DFT results

PET-OMAD-S (machine-learned potential) run on Ag₂Se (Pnma, orthorhombic) finished: formation enthalpy = 0.0 eV atom⁻¹; vs experiment: Ag2Se (P212121): formation enthalpy = -9 kcal/mol (298 K)
HSE06+BSE run on SbScO₃ (R3m, rhombohedral) finished: real part of the complex refractive index at 589 nm with excitonic effects = 2.266
r²SCAN+SOC run on Cu₂Ca₃ (P4/mbm, tetragonal) finished: density of electronic states g(E) within roughly 0.4 eV on either side of the Fermi level = 0.643 states/eV per atom
HSE06 run on V₄SrO₁₀ (P1̄, triclinic), Pd at the vanadium position (Pd_V) (site 2 of 4), substitution level 1/8 finished: calculated gap between the highest occupied and lowest unoccupied levels = 1.767 eV, total spin moment per cell = 3 Bohr magnetons, maximum site-projected spin moment = 0.761 Bohr magnetons
LDA run on NiV2Se4 (C2/m), (010) surface, 8.3 Å film finished: E_vac − E_F = 5.0 eV
HSE06 run on AlAuHf (P31m, trigonal), neutral Hf monovacancy (V_Hf), 27-atom simulation cell, with respect to the elemental phases (remark: doubtful: it includes the strain energy of another functional's geometry) finished: E_form = 2.8 eV
r2SCAN run on Ni2GeO4 (Fd-3m), Sn substituting for Ni, 25% Sn finished: a = 8.491 angstrom, doped-site bond distance d_avg, averaged over the 6 nearest neighbours = 2.112 angstrom, relative change in volume per atom = 10.12 %
HSE06 run on Cr₁₀WRe (P1̄, triclinic) finished: volume = 12 Å3/atom
r2SCAN run on SnZrS₄ (P2₁, monoclinic), vanadium at the Zr position, substitution level 1/4 finished: a = 6.326 angstrom, cell parameter along the b axis = 5.902 angstrom, length of lattice vector c = 6.966 angstrom, doped-site bond distance d_avg, averaged over the 7 nearest neighbours = 2.589 angstrom, relative change in volume per atom = -1.780 %
PET-MAD-S 1.6 (machine-learned potential) run on Ag2AlTe3 (Cc), Cl substituting for Te (site 3 of 3), 1 in 18 finished: energy of substitution = -1.5 eV
PBEsol+SOC run on AuPdV(1 1 0) surface (I4mm, tetragonal), thickness t = 3.9 Å (remark: doubtful) finished: maximum site-projected spin moment = 1.070 Bohr magnetons
HSE06 run on CrMgF₆(112̄0) surface (P312, trigonal), thickness t = 9.6 Å finished: calculated band-gap energy = 0.4 eV